An I atom (bonded to Ti, and to Hf of the surface) of intact adsorbed TiI4 on OH-terminated amorphous HfO2 (6.7 OH nm⁻²) (areal coverage of 0.84 per square nanometer) was studied in r2SCAN+rVV10 (remark: one small patch, and a learned potential made the glass), where its iodine–titanium bond length equals 2.83 Å, its adsorbate–substrate bond distance d(I–Hf) equals 3.31 Å and its z − z(top heavy atom of the adsorbate-free surface) equals -0.3 Å. Within HSE06 ΔSCF, an O atom (bonded to 2 Si at 1.64 to 1.66 Å with an angle of 131°; 5.0 Å from the defect's centre; 1.5 Å into the amorphous SiO2 from the interface) at interstitial H (charge +1; 0.3 Å into the β-Ga2O3 from the interface) in a stack of non-crystalline SiO2 on the (-201) plane of beta-phase Ga2O3 (remark: atoms' shifts narrowly missed their lab check; one small model of the interface; a lower structure may be missing) is found to have an O 1s core-level shift (CLS) referenced to the same atom in the defect-free cell of 0.30 eV. Within rev-vdW-DF2//r2SCAN+rVV10, the reaction O-Ga(NMe2)2* + H2O → O-Ga(NMe2)(OH)* + HNMe2 (co-reactant's ligand exchange; following O-H* + Ga(NMe2)3 → O-Ga(NMe2)2* + HNMe2; the grafted Ga is bonded to one O and one OH of the surface) on hydroxylated β-Ga2O3(010), with 5.8 terminal OH and 5.8 bridging OH per nm² (1.37 nm² cell) (remark: r2SCAN+rVV10 missed its lab check on barriers; a higher saddle may lie on the way; the saddle covers only a later part of the step) is found to have a forward reaction barrier from the adsorbed state of 0.59 eV and a transition-state energy relative to the separated reactants of -0.21 eV. Within r2SCAN, amorphous HfSiO4 with one added Mn atom (lowest-energy site per supercell, averaged over supercells) (remark: not checked against measurements; a learned potential made the glass; charge or spin leaves the guest in some cells; inside a band) is found to have a (4+/3+) charge transition level above the VBM of -0.39 eV. Within r2SCAN, a free-standing [100] NW (diameter 1.86 nm) of TaAs (space group I41md) (modeled as a periodic Ta27As27 cell of 54 atoms) (remark: partly reconstructed from the ideal cut; magnetic here, unlike the bulk, perhaps spuriously) is found to have a DOS at EF of 0.356 states/(eV atom). Within detailed balance with unit sticking on optB88-vdW//rev-vdW-DF2, CH3CH(CH3)NCHCH3 adsorbed on Al/Cu-terminated θ-CuAl2(101) (remark: the same calculation in rev-vdW-DF2 missed its lab check on binding energies) is found to have a log10 k_des(200 °C) in s⁻¹ of 4.3, a log10 k_des(300 °C) in s⁻¹ of 6.8 and a log10 k_des(400 °C) in s⁻¹ of 8.5. gaseous GaH2(NMe3) (name: dihydrido(trimethylamine)gallium) was studied in G0W0@ωB97X-D3(BJ)//ωB97X-D3(BJ) (remark: not checked against measurements), where its IE of occupied level 13, numbered from the top with degenerate levels merged equals 23.9 eV, its IE of occupied level 14, numbered from the top with degenerate levels merged equals 23.9 eV, its IE of occupied level 15, numbered from the top with degenerate levels merged equals 23.9 eV, its IE of occupied level 16, numbered from the top with degenerate levels merged equals 24.7 eV, its IE of occupied level 17, numbered from the top with degenerate levels merged equals 24.7 eV and its IE of occupied level 18, numbered from the top with degenerate levels merged equals 29.8 eV. Within PBEsol ΔSCF on r2SCAN+rVV10 geometries, a surface O atom (bonded to Si, and to V of the adsorbate; 0.3 Å below the adsorbate-free surface's top heavy atom) beside the adsorbed product of the step O-V(NMe2)3* + H2O → O-V(NMe2)2(OH)* + HNMe2 (earlier: V(NMe2)4 binds at O-H and loses NMe2 as HNMe2) on α-cristobalite SiO2(101) with 4.9 single silanols per nm² (coverage 0.61 per nm²) (remark: its lab check passed, but had no case like this; the product may have lower forms) is found to have an O 1s core-level binding energy (CLBE, from the surface's pre-adsorption vacuum level, aligned to one measured peak) of 536.71 eV and an O 1s chemical shift referenced to the substrate's own O 1s line of -1.23 eV. Within r2SCAN on r2SCAN+rVV10 geometries, intact adsorbed AlMeCl2 on H/Ru(0001) (1 ML, fcc hollow) (areal coverage of 0.99 per square nanometer) is found to have a work function (WF) of the surface with the adsorbed species of 5.80 eV. an isolated slab with 3 metal-atom layers built from bulk P42/nmc ZrO2 in the (101) orientation (Miller indices refer to a 3.6 × 3.6 × 5.2 Å cell, 4 O per 45 Å² cell on each surface replaced by 2 F each) was studied in r2SCAN+rVV10 (remark: not checked against measurements; it may have no barrier to the lower form; only metastable), where its energy relative to the most stable structure found for this film equals 163 meV per cation. Within r2SCAN, Si on Ga's site next to Zn on Ga's site in CuAu-I ordered InGaAs2 (space group P-4m2) (In and Ga in alternate (001) planes (the real alloy is mostly random), charge 0, Cs symmetry, local vibrational mode: the 2nd highest of 3, mainly a stretch of As-Si) is found to have a harmonic vibrational wavenumber of 346 cm⁻¹, an ω_harm (64-site cell, 1 k-point) of 348 cm⁻¹ and a harmonic vibrational frequency with silicon-30 substituted for the defect's silicon-28 atom of 336 cm⁻¹. B on Be's site in wurtzite BeO (space group P63mc) (charge -1, atom: Be with 4 O at 1.64 to 1.94 Å, 1 B at 1.84 Å and 1 Be at 2.10 Å, 1.8 Å from the defect) was studied in r2SCAN ΔSCF (remark: such values missed their lab check, which had only other elements), where its Be 1s binding energy shift with respect to the pristine bulk equals -1.39 eV. Within HSE06 on r2SCAN geometries, a Zn atom (bonded to 4 O; 3.40 Å from the defect) at interstitial H (charge -1; as a hydroxyl; nearest metals Zn at 2.2 Å, Zn at 2.4 Å, Zn at 2.4 Å, Zn at 2.4 Å and Zn at 2.7 Å) in non-crystalline Ga-Zn oxide of metal composition Ga:Zn = 1:2 (remark: such values missed their lab check; a learned potential made the glass; metals trap two of the electrons, and in HSE06 such forms are almost never as stable as charge +1; includes a lasting rearrangement of the glass) is found to have a ⁶⁷Zn NMR quadrupolar coupling parameter C_Q of -13.7 MHz. S migration by the vacancy mechanism in 4H-SiC (space group P63mc) (path: the lowest for long-range travel within one plane, on Si's site, paired with a vacancy of Si, charge +1) was studied in r2SCAN (remark: a rival form or path lies close; the supercell may bias an open shell's anisotropy; it may have changed its form; not checked against measurements), where its hopping barrier for (001) biaxial strain of -2% equals 6.127 eV. Within PBEsol, 1L GaInTe3 (α-In2Se3 prototype, bottom→top Te-Ga-Te-In-Te) (relaxed from polar initial positions, fourfold metal on the lower side, sixfold on the upper) (remark: not checked against measurements) is found to have an Ev vs. top-surface vacuum level of -5.302 eV and a vacuum-aligned CBM (top-side vacuum reference) of -5.116 eV. Within r2SCAN-D4/SMD//B3LYP-D4, H3PO4-assisted hydrolysis of the Si–O bond in the SiO2 cluster model Si(OSiH3)2(OH)-OH in aqueous solution (1 M etchant, 3 more waters treated explicitly, associative channel) (remark: this method missed its lab check) is found to have a free energy of activation ΔG_act (25 °C, max. rise from reactants or any prior minimum) of 71.2 kJ mol⁻¹ and a log10(k_Eyring/s⁻¹) per bond at 25 °C with 1 mol/L etchant of 0.3. the reaction cyclo[C(CH3)(SiCl)CHCHCHCH]* → cyclo[C(CH3)(Si)CHCHCHCH]* + Cl* on Si-terminated ZrSi2(021) (axes c < a < b) was studied in RPBE//rev-vdW-DF2, where its activation energy (Ea) relative to the adsorbed reactant state equals 0.12 eV. a single Al adatom supported on a MoTe2 monolayer sheet was studied in r2SCAN+rVV10, where its minimum adatom–Te distance at the TS of the lowest-barrier hop equals 2.89 Å, its perpendicular height at the transition state for the most favourable hop, referenced to the clean surface's highest atom equals 2.17 Å, its q_Bader(TS), lowest-barrier hop equals 0.67 e and its absolute Hirshfeld spin moment of the adatom at the saddle point of the easiest hop equals 0.06 Bohr magnetons. An O atom (neighbours Ga at 1.78 Å (which has 4 O), Ga at 1.79 Å (4 O); 2.94 Å from the defect) at interstitial H (charge -1; as H on metal; nearest metals Ga at 1.5 Å, Ga at 2.7 Å, Ga at 2.8 Å, Ga at 3.2 Å and Zn at 3.3 Å) in amorphous InGaZnO4 of low density (5.53 g/cm³) was studied in LAK on r2SCAN geometries (remark: such values missed their lab check; a learned potential made the glass; usually not the lowest form at this charge; includes a lasting rearrangement of the glass), where its electric quadrupole coupling constant C_Q of the O-17 nucleus equals -5.91 MHz and its EFG tensor asymmetry equals 0.40. Within r2SCAN+rVV10, a C atom (in C5MoO5; bonded to O and Mo, and to N of the surface; C-O 1.27 Å, C-Mo 2.06 Å, C-surface N 1.44 Å) of reacted Mo(CO)6 (split into C5MoO5 (on N and Si) and CO (on N and Si)) on adsorbate-free β-Si3N4(0001) (areal coverage of 0.67 per square nanometer) (remark: the surface is metastable, as it has a lower form; other products may be lower) is found to have a z − z(top heavy atom of the adsorbate-free surface) of 0.9 Å. N on O's site near the interface of amorphous Al2O3 on amorphous InGaZnO4 (0.2 Å into the amorphous InGaZnO4 from interface 1) was studied in r2SCAN (remark: one site in one model; the glass itself may hold the carrier; includes a wider rearrangement of the stack; its depth differs with its charge; the same calculation in HSE06 missed its lab check), where its trap energy ET − EV for the +5/0 transition, with respect to the a-InGaZnO4 valence band equals 1.32 eV and its trap energy ET − EV for the +4/-1 transition, with respect to the a-InGaZnO4 valence band equals 1.16 eV. Within RPBE//r2SCAN+rVV10, the etch step (*Si)2(*SiI)SiI → the surface without it + SiI2(g) (SiI2 leaving, with its neighbour's I) on mono-I-terminated Si(100)-(2×1) (one I bonded to each dimer atom) (surface unit cell of 1.18 nm²) (remark: r2SCAN+rVV10 missed its lab check on desorption; a ligand bridges two atoms, which the equation doesn't show; for the first to leave a perfect terrace; includes the strain of a crowded layer) is found to have a ΔE_rxn including desorption of the products of 2.87 eV. Within r2SCAN, a Zn atom (bonded to 3 O and 1 H; to 4 O without the defect; 1.54 Å from the defect) at an O vacancy holding one H (charge -1; as H on metal; the missing O was bonded to 1 Ga and 2 Zn; nearest metals Ga at 1.5 Å, Zn at 1.5 Å, Zn at 1.9 Å, Zn at 3.1 Å and Zn at 3.2 Å) in non-crystalline Ga-Zn oxide of metal composition Ga:Zn = 1:5 (remark: such values missed their lab check; a learned potential made the glass; it may ionize in a larger cell; metals trap two of the electrons, and in HSE06 such forms are almost never as stable as charge +1) is found to have a ⁶⁷Zn NMR quadrupolar coupling parameter C_Q of 17.1 MHz and an EFG tensor asymmetry of 0.52. Cl_O in amorphous In-Ga-Zn-O (In:Ga:Zn = 1:1:2) (oxygen position formerly bound to one gallium (1.88 Å) and three zinc atoms (2.02, 2.07, 2.08 Å)) was studied in HSE06 (remark: a learned potential made the glass; not checked against measurements; one site in one model; one of its charges may have a lower form; may include the glass's own relaxation; in a larger cell the conduction band may take its electrons), where its (+/-) charge transition level below the CBM equals -1.33 eV.